With DFT-r2SCAN, we obtain for tetragonal CaMg$_2$Al$_2$ [I4/mmm, No. 139] a formation energy of -0.13 eV per atom.